Computed values

Task: estimate the DFT-HSE06 result for interstitial C in diamond-cubic Ge (Fd-3m) (at the measured lattice, charge +1, spin 1/2, about C2v symmetry, nucleus: Ge with 4 Ge at 2.43 to 2.45 Å, 3.44 Å from the atom with the most spin, mean of 4 alike) (remark: the isotropic part lacks core polarization).
Answer: principal HFCC A(⁷³Ge), smallest in magnitude -10.1 MHz, ⁷³Ge hyperfine principal value A2 (ordered by magnitude) -10.4 MHz and principal ⁷³Ge HFCC of greatest magnitude -15.3 MHz

Task: estimate the DFT-HSE06 result for a Hg substitutional on Ge (Hg(Ge)) in rutile germanium dioxide (No. 136) (charge -1, spin 1/2, about D2h symmetry, nucleus: Ge with 6 O at 1.83 to 1.94 Å, 2.93 Å from the atom with the most spin, mean of 2 alike) (remark: the isotropic part lacks core polarization).
Answer: principal HFCC A(⁷³Ge), smallest in magnitude 8.91 MHz, ⁷³Ge hyperfine principal value A2 (ordered by magnitude) 9.35 MHz and principal ⁷³Ge HFCC of greatest magnitude 9.46 MHz